Calculated properties

## Pb$_{2}$ZnO$_{2}$Cl$_{2}$ (space group C2/m)
r²SCAN+rVV10 results
density: 7.003 g/cm³
mean distance to the nearest neighbour: 2.242 Å
lattice constant a: 11.46 Å
lattice constant b: 3.786 Å
lattice constant c: 7.494 Å
β of the conventional cell: 121.8 °

## ordered RbCl$_{0.25}$Br$_{0.75}$ (space group Pm$\bar{3}$m)
r2SCAN results
static dielectric constant: 5.1
measured: RbCl0.25Br0.75 (alloy, Fm-3m): static permittivity = 5.08 (single crystal, 298 K)

## HgPbS2 (space group P-4m2)
PBEsol results
remark: doubtful: two programs disagree under PBEsol
hole mass (harmonic mean over directions): 0.861 m_e

## Ba$_{4}$Pt$_{2}$ZnCuSb$_{4}$ (space group Imm2), -2% axial strain in the [001] direction
PET-OMat-S (machine-learned potential) results
volume: 30.6 Å³ per atom

## CuCNTe (space group R3m)
r2SCAN results
formation energy: 0.30 eV per atom

## FeIr$_{3}$ (space group P4/mmm)
PBEsol+SOC results
net magnetic moment: 0.00 μB per atom

## carbon dioxide (CO$_{2}$) (space group C2)
r2SCAN results
lowest optical phonon at the zone centre (negative if imaginary): 150.6 cm⁻¹
mean electronic relative permittivity: 2.690
long-wavelength refractive index (mean over directions): 1.640
measured: CO2 (solid, Pa-3): refractive index = 1.41 (at 589 nm)

## SrBO$_{3}$ (space group P1)
DD-PBE0+SOC results
calculated smallest direct gap: 8.325 eV